{"formula": "BeGeN2", "case": "(110)-cut slab, thickness ≈ 7 Å, indices referred to the ordered cell, Cd substituted for the outermost Be", "xc": "hybrid DFT (HSE06)", "ionization potential (IP) [eV]": 4.67}
{"formula": "rock-salt lead polonide", "case": "neutral point defect H_i, 32-atom cell, Po-rich growth conditions", "xc": "vdW-DF-cx", "remark": "doubtful: it includes the strain energy of another functional's geometry", "E_f [eV]": 1.52}
{"formula": "Sc3Au2Ga4", "sg": "#12", "case": "point defect Si_Ga (next to 1 Au and 2 Ga), substituted fraction x = 1/16", "xc": "DFT (PBEsol)", "density of states within about 0.4 eV of the Fermi energy [states/eV per atom]": 0.487}
{"formula": "(110) TiTaW2 surface", "sg": "#216", "case": "4.5-Å-thick slab", "xc": "HSE12s+SOC", "theoretical E_gap [eV]": 0.00}
{"formula": "(100) Ta5Mo4 surface", "sg": "#139", "case": "14.5-Å-thick slab", "xc": "DFT (r2SCAN)", "γ_surf [J/m²]": 3.60}
{"formula": "La3RhIn3Sn2", "sg": "P31m", "case": "neutral He interstitial, 27-atom cell", "xc": "DFT (r2SCAN)", "maximum change in position of a host atom [Å]": 0.212}
{"formula": "As3Te4", "sg": "#12", "xc": "r²SCAN+D3(BJ)-ATM", "density of states within about 0.4 eV of the Fermi energy [states/eV per atom]": 0.270}
{"formula": "(11-20) vanadium monosulfide surface", "sg": "#187", "case": "7.8-Å-thick slab", "xc": "DFT (PBEsol)", "electron work function [eV]": 3.97}
{"formula": "CsCl-type iron monosilicide", "case": "point defect As_Si, substituted fraction x = 1/16", "xc": "r²SCAN+SOC", "density of states within about 0.4 eV of the Fermi energy [states/eV per atom]": 0.594}
{"formula": "HfNi2Te3", "sg": "#12", "xc": "PET-OMat-S (machine-learned potential)", "K_0 [GPa]": 47}
{"formula": "NiSnBi", "sg": "#166", "xc": "SevenNet-l3i5 (machine-learned potential)", "K_0 [GPa]": 38}
{"formula": "HfTi7C2N2", "sg": "Pmm2", "case": "Si substituting for C (site 2 of 2), 1 in 8", "xc": "r²SCAN+SOC", "remark": "doubtful: it includes the strain energy of another functional's geometry", "ΔE_sub [eV]": 2.86}